* wurtzite BN, nitrogen monovacancy: hybrid DFT (HSE06) (remark: further charges may be stable) (+3/+2) triple donor level above the valence band 0.38 eV, (+3/+2) triple donor level below the conduction band 6.16 eV, (+2/+1) double donor level above the valence band 0.48 eV, (+2/+1) double donor level below the conduction band 6.06 eV, (+1/−3) transition level above the valence band 4.28 eV, (+1/−3) transition level below the conduction band 2.26 eV
* alpha-quartz GeO2 (P3121), N on O's site next to Si on Ge's site: hybrid DFT (HSE06) (remark: the host may rearrange around N_O–Si_Ge(+2)) (+2/+1) double donor level above the valence band 1.10 eV, (+2/+1) double donor level below the conduction band 4.36 eV
* K2LiAlP2 (#72), thulium at the lithium position: r²SCAN with HSE06 band edges (remark: 4f levels left out) (+2/+1) double donor level above the valence band 1.62 eV, (+2/+1) double donor level below the conduction band 1.03 eV, (+1/0) donor level above the valence band 2.35 eV, (+1/0) donor level below the conduction band 0.29 eV
* LiSr2(CN2)Br3 (Fd-3m), O on N's site: hybrid DFT (HSE06) (+1/−1) transition level above the valence band 3.76 eV, (+1/−1) transition level below the conduction band 1.46 eV
* ZnPt3O6 (#65), fluorine at the oxygen position, Wyckoff position 4j (0, 0.15, 0.5): r²SCAN with HSE06 band edges (remark: further charges may be stable) (+1/0) donor level above the valence band 0.57 eV, (+1/0) donor level below the conduction band 0.66 eV
* Ca2Al2Sn2O9 (#60), tin monovacancy: r²SCAN with HSE06 band edges (remark: further charges may be stable) (+2/+1) double donor level above the valence band 1.35 eV, (+2/+1) double donor level below the conduction band 3.49 eV, (+1/0) donor level above the valence band 1.98 eV, (+1/0) donor level below the conduction band 2.86 eV, (−3/−4) transition level above the valence band 3.75 eV, (−3/−4) transition level below the conduction band 1.08 eV
* Bi2GeTe4 (R-3m), Te vacancy, site 6c at 0 0 0.13: DD-RSH-CAM (+2/−2) transition level above the valence band 0.51 eV, (+2/−2) transition level below the conduction band 0.34 eV
* Na3Tm2InSe6 (#12), tin at the indium position: r²SCAN+rVV10 with HSE06 band edges (remark: 4f levels left out) (+1/0) donor level above the valence band 1.13 eV, (+1/0) donor level below the conduction band 1.07 eV, (0/−1) acceptor level above the valence band 1.27 eV, (0/−1) acceptor level below the conduction band 0.94 eV
* zinc-blende SiGe, germanium monovacancy adjacent to phosphorus at the silicon position, ordered alloy structure: DFT (r2SCAN) (remark: P_Si–v_Ge(0) can rearrange into a lower defect; P_Si–v_Ge(-1) can rearrange into a lower defect) (0/−1) acceptor level above the valence band 0.23 eV
* LaTmO3 (#62), oxygen monovacancy, Wyckoff 4c, x = 0.45, y = 0.25, z = 0.62: hybrid DFT (HSE06) (remark: further charges may be stable; 4f levels left out) (+2/+1) double donor level above the valence band 3.28 eV, (+2/+1) double donor level below the conduction band 3.17 eV, (+1/0) donor level above the valence band 4.30 eV, (+1/0) donor level below the conduction band 2.15 eV, (0/−2) transition level above the valence band 5.69 eV, (0/−2) transition level below the conduction band 0.76 eV
* RuSi4P4 (#1), selenium at the phosphorus position, Wyck. 1a, frac. coords. 0.34 0.23 0.76: DD-RSH-CAM (+1/−1) transition level above the valence band 1.81 eV, (+1/−1) transition level below the conduction band 0.28 eV
* PNF2 (#36), sulfur at the fluorine position: r²SCAN+rVV10 with HSE06 band edges (+1/0) donor level above the valence band 1.95 eV, (+1/0) donor level below the conduction band 5.71 eV, (0/−1) acceptor level above the valence band 3.31 eV, (0/−1) acceptor level below the conduction band 4.36 eV